DFT results

Si (space group Fd-3m), ordered As-for-Si substitution (1 per 16 Si sites), Si15As (F-43m), uncharged cell, pure shear stress on (111) along [11-2], other stresses zero
functional: r2SCAN
shear-induced dilatation at 38.5% shear strain: -5.2 %
shear-induced dilatation at 42% shear strain: -6.3 %
shear-induced dilatation at 45.5% shear strain: -7.5 %
shear-induced dilatation at 49% shear strain: -8.8 %

splitting of Al(CH3)2ClF* into Al(CH3)ClF* and CH3* on the RuAl(100) surface with aluminum as the outermost layer
functional: r²SCAN+rVV10//rev-vdW-DF2
remark: this method puts whole depositions too far uphill
surface reaction energy ΔE, each adsorbate in its own cell: -0.07 eV

Ta2Si (space group I4/mcm), randomly placed Ta atoms on Si sites, 6.2 per 100 lattice sites, or 19% of the Si sites
functional: LDA on PBEsol geometries
remark: many defects may have changed form on relaxing
g(EF), electronic density of states per atom at the Fermi level: 0.69 states/(eV atom)

Al(N(CH3)2) adsorbed on Mo(111)
functional: rev-vdW-DF2
remark: this method missed its lab check
ΔE_form (ref. Al(s), CH4(g), NH3(g), H2(g)): -0.79 eV

tetragonal Al1 N2 Ti1 (space group I41/amd), Ag interstitial migration, ordered phase of the alloy
functional: r2SCAN
QB(Ag, TS) from Bader charge analysis: 0.09 e
Ag magnetic moment at the saddle point: 0.0 μB
V_rel (saddle point): 27.4 Å3
nearest silver-nitrogen distance at the transition state: 1.95 Å
nearest silver-aluminum distance at the transition state: 2.05 Å
nearest silver-titanium distance at the transition state: 2.24 Å

reaction Ta(N(CH3)2)3N* + H* → Ta(N(CH3)2)2N* + HN(CH3)2* on N-terminated ε-TaN(10-11)
functional: RPBE//rev-vdW-DF2
remark: this method puts whole depositions too far uphill
surface reaction energy ΔE, each adsorbate in its own cell: -0.33 eV

β-Si3N4 (space group P63/m), O-H pair (O_i–H_i), N↑ − N↓ equivalent to 1 μB at q = 0 and 0 μB at q = -1, higher-lying local minimum at q = -1
functional: DD-r²SCAN
remark: one charge is never the lowest (negative U); such values missed their lab check
vertical emission energy for radiative electron capture at charge state 0: 3.42 eV
vertical optical ionization energy, electron to the conduction band, initial charge state -1: 6.38 eV
vertical transition energy for radiative hole capture, initial charge state -1: 0.57 eV
Franck-Condon photoionization energy for hole release from charge 0: 3.53 eV

SiH3Br adsorbed on Si-terminated C54-TiSi2(111)
functional: detailed balance with unit sticking on r²SCAN+rVV10//rev-vdW-DF2
remark: the same calculation in rev-vdW-DF2 missed its lab check on binding energies; a pose with a barely broken bond is lower; some starts fell apart, so it may be short-lived
log10 of the thermal desorption rate constant k_des in s⁻¹ at 200 °C: 12.4
log10 of the thermal desorption rate constant k_des in s⁻¹ at 300 °C: 12.7
log10 of the thermal desorption rate constant k_des in s⁻¹ at 400 °C: 13.0